Simulation summary

compound	symmetry	case	functional	remark	result
Sr2Au5Al5	Pmmm, no. 47	Pd_Au center (next to 6 Al), 1 in 10	HSE	-	DOS within ~0.4 eV of E_F 0.333 states/eV per atom
Zr5Sn3Si	P6_3/mcm, no. 193	Ga_Si center, 1 in 4	r²SCAN	-	DOS within ~0.4 eV of E_F 0.570 states/eV per atom
orthorhombic CaVO3	-	-	r²SCAN	-	DOS within ~0.4 eV of E_F 0.399 states/eV per atom
Pd3S4	Fd-3m, no. 227	Se_S center, 1 in 32	r²SCAN	-	DOS within ~0.4 eV of E_F 0.420 states/eV per atom
Pt9Cu2In	P4/mmm, no. 123	neutral Cu_Pt center (site 2 of 4), 24-atom cell	vdW-DF3-opt1	-	DOS within ~0.4 eV of E_F 0.842 states/eV per atom
LaCu2Zn10	P-1, no. 2	neutral O_i center, 26-atom cell	r2SCAN+D3(BJ)-ATM	-	DOS within ~0.4 eV of E_F 0.302 states/eV per atom
CsCl-type FeSi	-	Co_Fe center, 1 in 16	r2SCAN+rVV10	-	DOS within ~0.4 eV of E_F 0.227 states/eV per atom; spin polarization ratio near the Fermi energy 37.36 %; total magnetization of the cell 1.678 μB; maximum local spin moment 0.915 μB
Zr4Ni7Ge6	Im-3m, no. 229	Ga_Ge center, 1 in 12	r²SCAN	-	DOS within ~0.4 eV of E_F 0.750 states/eV per atom
MoFe3Si2	P4/mmm	-	GAM	-	DOS within ~0.4 eV of E_F 0.673 states/eV per atom
Ba6O5F	C2/m	S substituting for O (site 3 of 3), 1 in 15	HSE	-	DOS within ~0.4 eV of E_F 0.176 states/eV per atom
Ag4In5	C2/m, no. 12	Ga_In center (10-fold site), 1 in 15	r²SCAN	-	DOS within ~0.4 eV of E_F 0.295 states/eV per atom
Ba8CuGa2	C2/m, no. 12	K_Ba center (next to 1 Cu and 3 Ga), 6.25% K	HSE	-	DOS within ~0.4 eV of E_F 0.844 states/eV per atom
La4GeAs2	I-42d	Pb substituting for Ge, 1 in 4	r2SCAN+rVV10	-	DOS within ~0.4 eV of E_F 0.761 states/eV per atom
PtNiGe	P4/nmm, no. 129	neutral Ni_Ge center, 24-atom cell	GGA-PBEsol	-	DOS within ~0.4 eV of E_F 0.547 states/eV per atom; spin polarization ratio near the Fermi energy -24.91 %; total magnetization of the cell 1.521 μB; maximum local spin moment 0.713 μB
VRuAg2	P4/nmm, no. 129	-	MS-B86bl	-	DOS within ~0.4 eV of E_F 0.520 states/eV per atom
Nb2W2S5Te3	P3m1	-	HISS	-	DOS within ~0.4 eV of E_F 0.360 states/eV per atom
Sr2Ag3InGa4	P-4m2	neutral Ag vacancy (5-fold site), 30-atom cell	r²SCAN	-	DOS within ~0.4 eV of E_F 0.456 states/eV per atom
brownmillerite-type Ca2MnAlO5	-	Cl_O center (next to 2 Al), 1 in 20	GGA-PBEsol	doubtful: it relaxed to a cell whose proportions differ from the given one's by over 8%	DOS within ~0.4 eV of E_F 0.067 states/eV per atom; spin polarization ratio near the Fermi energy 11.55 %; total magnetization of the cell 16.9 μB; maximum local spin moment 3.450 μB
Ti3Ni4	R-3, no. 148	Na_Ni center (14-fold site), 1 in 16	GGA-PBEsol	-	DOS within ~0.4 eV of E_F 0.980 states/eV per atom
Zr2CoNi9	P4/mmm, no. 123	neutral V_Ni center (site 1 of 4), 48-atom cell	r²SCAN	-	DOS within ~0.4 eV of E_F 0.609 states/eV per atom; spin polarization ratio near the Fermi energy -62.94 %; total magnetization of the cell 16.67 μB; maximum local spin moment 2.204 μB
L12 Ni3Si	-	-	r2SCAN+SOC	-	DOS within ~0.4 eV of E_F 0.598 states/eV per atom
half-Heusler MgPtSn	-	neutral V_Pt center, 24-atom cell	LDA (VWN)	-	DOS within ~0.4 eV of E_F 0.436 states/eV per atom
CuTiGe	Pnma, no. 62	-	GGA-PBEsol	-	DOS within ~0.4 eV of E_F 0.626 states/eV per atom
Ti2V2W3	R-3m, no. 166	neutral v_Ti center, 28-atom cell	HSE	-	DOS within ~0.4 eV of E_F 0.888 states/eV per atom
LaIrSbO6	P312, no. 149	N_O center, 1 in 18	BLYP	-	DOS within ~0.4 eV of E_F 0.424 states/eV per atom; spin polarization ratio near the Fermi energy -28.27 %; total magnetization of the cell 1.992 μB; maximum local spin moment 0.538 μB
TiVW4N6	Pm, no. 6	-	r2SCAN+SOC	-	DOS within ~0.4 eV of E_F 0.422 states/eV per atom
Mg4In5Ga	P-1, no. 2	-	HSE	-	DOS within ~0.4 eV of E_F 0.345 states/eV per atom
WMo3Fe8	P3m1	neutral Mo vacancy (next to 12 Fe, 3 Mo and 1 W), 36-atom cell	r²SCAN	-	DOS within ~0.4 eV of E_F 0.775 states/eV per atom; spin polarization ratio near the Fermi energy -1.30 %; total magnetization of the cell 60.55 μB; maximum local spin moment 2.741 μB
Ir2Pt6GeSi7	Pm	neutral Pt vacancy (site 3 of 6), 32-atom cell	LDA	-	DOS within ~0.4 eV of E_F 0.218 states/eV per atom
Ca5Ir3O12	P-62m, no. 189	-	r2SCAN-L	-	DOS within ~0.4 eV of E_F 0.541 states/eV per atom
Sr2Pt3AuGe4	P-4m2, no. 115	-	r2SCAN+SOC	-	DOS within ~0.4 eV of E_F 0.407 states/eV per atom
Y3Rh2	R-3, no. 148	neutral H_i center, 30-atom cell	HSE	-	DOS within ~0.4 eV of E_F 0.506 states/eV per atom